Ge(NH2)2 (Cmc21) by the Bethe-Salpeter equation (on r2SCAN's bands) => first bright exciton energy above S$_{1}$ 0.000 meV, energy of the first non-dark singlet exciton relative to the lowest singlet 0.000 meV, total oscillator strength of the first bright excitonic transition 5.05 per nm³, f$_{osc}$ (first bright exciton, optimal polarization) 15.1 per nm³
calcium beryllium silicide CaBeSi (I4$_{1}$md, no. 109) by r2SCAN+rVV10 => formation energy per atom -0.3 eV per atom
lead oxide Pb$_{3}$O$_{4}$ (Pbam, no. 55) by DFT (r2SCAN) => electron density-of-states effective mass 0.958 m_0, m*$_{e}$ along the lightest axis 0.559 m_0, m*$_{e}$ along the heaviest axis 0.79 m_0, splitting between the lowest and next conduction bands at the conduction band minimum 0.00 eV, density of states effective mass of holes m$_{dh}$ 0.584 m_0, smallest principal effective mass of holes 0.45 m_0
Hg$_{3}$S$_{2}$F$_{2}$ (I2$_{1}$3, no. 199) by DFT (r2SCAN) => calculated density 8.54 g/cm³, ΔE vs. competing phases -52 meV/atom, cohesive energy (E$_{coh}$) 2.19 eV per atom [lab value: density 8.64 g/cm³ (powder, pycnometry)]
calcium zinc silicide Ca$_{2}$ZnSi$_{3}$ (Imm2, no. 44) by DFT (r2SCAN) => calculated density 3.07 g/cm³, ΔE vs. competing phases 10 meV/atom, cohesive energy (E$_{coh}$) 3.76 eV per atom, total DOS at the Fermi energy 0.26 per eV per atom
lead mercury oxide PbHgO$_{2}$ (R-3m, no. 166) by DFT (r2SCAN) => volume 21 Å³/atom
barium platinum phosphide BaPtP (P2$_{1}$3, no. 198), wavelength: 532, thickness: 10 by DFT-PBEsol => minimum plasma energy over polarizations 1.75 eV, second-highest principal plasma energy divided by the highest 1, 532 nm reflectivity 42 %, plasmonic quality factor −ε$_{1}$/ε$_{2}$ at 532 nm 0.00, lightness L* 72, CIELAB a* 0.00
Pb2ThO4 (I4/mmm) by a calculation of effective masses (r2SCAN on HSE06's structure, without spin-orbit coupling) => smallest principal effective mass of holes 0.55 m_0, maximum eigenvalue of the hole effective-mass tensor 2.13 m_0, vertical energy spacing from the valence band edge to the next band below 1.08 eV, smallest splitting between the lowest and next conduction bands near the conduction band minimum 3.18 eV, minimum energy spacing between the highest and second-highest valence bands near the band edge 0.71 eV
Sr4N2Te (C2/m) by DFT (r2SCAN) => calculated min. direct gap 0.44 eV
silver indium aluminum telluride Ag$_{2}$InAlTe$_{4}$ (I-4, no. 82) by r2SCAN+rVV10 => average electron effective mass 0.12 m_0
Hf$_{2}$CTe (P6$_{3}$/mmc, no. 194) by DFT-PBEsol => ρ(300 K) 13 μΩ·cm
TlPdPS$_{4}$ (P4$_{2}$/mcm, no. 132) by r2SCAN+rVV10 => volume 28 Å³/atom